With r2SCAN-D4/SMD//B3LYP-D4, we obtain for the aqueous cleavage of the Si-C bond of Si(OH)3-C(SiH3)3 (a cluster model of SiC or SiCO) by acid hydrolysis with H3O⁺ (3 further explicit waters, etchant at 1 mol/L, associative path) (remark: this method missed its lab check; probably too high, as the hydronium must stay beside the bond) a Gibbs energy of activation at 25 °C taken as the largest increase from the reactants or any preceding minimum of 161.5 kJ mol⁻¹ and a log10 of the per-bond transition state theory rate in s⁻¹ at 25 °C in 1 M etchant of -15.5.
With B2GP-PLYP-D3(BJ)//ωB97X-D3(BJ), we obtain for electron-impact ion-pair formation from gas-phase SiH2FCl giving SiHFCl⁺ and H⁻ (remark: not checked against measurements) a thermodynamic threshold (T = 0 K) of 11.40 eV.